{"compound": "Y2Sc2InN5", "space_group": "C2/m, monoclinic", "method": "LDA", "E_f [eV atom⁻¹]": -1.73}
{"compound": "Li3AlGa2S6", "space_group": "C2", "system": "sheet, 1 layer", "method": "PBE+D3", "remark": "doubtful: it includes the strain energy of another functional's geometry", "E_f [eV atom⁻¹]": -0.93}
{"compound": "NaLiNb2O6", "space_group": "R3, rhombohedral", "method": "PBEsol", "E_f [eV atom⁻¹]": -2.57}
{"compound": "MnP-type PdSi", "space_group": "Pnma, orthorhombic", "method": "MACE-MPA-0 (machine-learned potential)", "E_f [eV atom⁻¹]": -0.55, "observed": "formation enthalpy = -57.8 kJ/mol, or -0.3 eV/atom"}
{"compound": "PbZnS2", "space_group": "Cm, monoclinic", "method": "PBEsol", "E_f [eV atom⁻¹]": -0.47}
{"compound": "NbFeCoSi", "space_group": "F-43m, cubic", "method": "PBEsol", "E_f [eV atom⁻¹]": -0.45}
{"compound": "TaWMo2", "space_group": "Cmm2", "method": "MACE-MPA-0 (machine-learned potential)", "E_f [eV atom⁻¹]": -0.07}
{"compound": "Zr4Si5Ge3", "space_group": "Cm, monoclinic", "method": "PW91", "E_f [eV atom⁻¹]": -0.61}
{"compound": "WMoTe4", "space_group": "Pm, monoclinic", "method": "PBE", "remark": "doubtful: it includes the strain energy of another functional's geometry", "E_f [eV atom⁻¹]": -0.16}
{"compound": "tetragonal TlInSe2", "method": "MACE-MPA-0 (machine-learned potential)", "E_f [eV atom⁻¹]": -0.54}
{"compound": "LiS", "space_group": "P63/mmc, hexagonal", "method": "PBEsol", "E_f [eV atom⁻¹]": -0.97}
{"compound": "Sn3Si5", "space_group": "Cm", "method": "PBE", "E_f [eV atom⁻¹]": 0.22}
{"compound": "Al5P3As2", "space_group": "R3m, rhombohedral", "method": "PBE", "E_f [eV atom⁻¹]": -0.56}
{"compound": "SnSi3", "space_group": "R3m", "method": "LDA", "remark": "doubtful: it includes the strain energy of another functional's geometry", "E_f [eV atom⁻¹]": 0.14}
{"compound": "CoNi2SiGe5", "space_group": "Imm2, orthorhombic", "method": "PBE", "E_f [eV atom⁻¹]": -0.19}
{"compound": "GeHfSn4N8", "space_group": "Pm, monoclinic", "method": "PBE", "remark": "doubtful", "E_f [eV atom⁻¹]": 0.04}
{"compound": "MgCdZn4O6", "space_group": "Cm", "method": "vdW-DF-cx", "remark": "doubtful: it includes the strain energy of another functional's geometry", "E_f [eV atom⁻¹]": -1.69}
{"compound": "Mo2AsP", "space_group": "Pmn21, orthorhombic", "method": "PBEsol", "E_f [eV atom⁻¹]": -0.48}
{"compound": "SnGeTeSe", "space_group": "Cm, monoclinic", "method": "r2SCAN", "E_f [eV atom⁻¹]": -0.20}
{"compound": "Ti2Ni2GeSi", "space_group": "P21/m, monoclinic", "method": "PBEsol", "remark": "doubtful: it includes the strain energy of another functional's geometry", "E_f [eV atom⁻¹]": -0.82}
{"compound": "Hf4SeS3Te4", "space_group": "P3m1, trigonal", "system": "sheet, thickness 1 layer", "method": "LDA", "remark": "doubtful: it includes the strain energy of another functional's geometry", "E_f [eV atom⁻¹]": -1.15}
{"compound": "Al3B3N3Sb2P", "space_group": "P-62m, hexagonal", "method": "PET-OMAD-S (machine-learned potential)", "remark": "doubtful: it includes the strain energy of another functional's geometry", "E_f [eV atom⁻¹]": 0.02}
{"compound": "CuInW2O8", "space_group": "C2/c", "method": "r2SCAN", "E_f [eV atom⁻¹]": -2.01}
{"compound": "LiGaS2", "space_group": "R3m, rhombohedral", "method": "r2SCAN", "remark": "doubtful: it includes the strain energy of another functional's geometry", "E_f [eV atom⁻¹]": -1.02}
{"compound": "PbSi2Ge2C5", "space_group": "R3m, rhombohedral", "method": "r2SCAN+rVV10", "remark": "doubtful: it includes the strain energy of another functional's geometry", "E_f [eV atom⁻¹]": 0.41}
{"compound": "Mn2FeGe", "space_group": "Ama2, orthorhombic", "method": "PBEsol", "E_f [eV atom⁻¹]": -0.12}
{"compound": "Nb3Cr3Ga2", "space_group": "R32", "method": "PET-OMat-S (machine-learned potential)", "E_f [eV atom⁻¹]": -0.02}
{"compound": "AuCdSb", "space_group": "F-43m, cubic", "method": "PBE", "E_f [eV atom⁻¹]": -0.12}
{"compound": "InGaSSe", "space_group": "R3m, rhombohedral", "method": "r2SCAN+D4", "remark": "doubtful: it includes the strain energy of another functional's geometry", "E_f [eV atom⁻¹]": -0.67}
{"compound": "AlIn3Sb2As2", "space_group": "Cmm2, orthorhombic", "method": "PBE", "E_f [eV atom⁻¹]": -0.20}
{"compound": "Bi2BrI5", "system": "sheet", "method": "PBE+D3(BJ)", "remark": "doubtful: it includes the strain energy of another functional's geometry", "E_f [eV atom⁻¹]": -0.74}
{"compound": "W3MoSeS5Te2", "space_group": "Pm, monoclinic", "method": "r2SCAN+D3(BJ)", "E_f [eV atom⁻¹]": -0.71}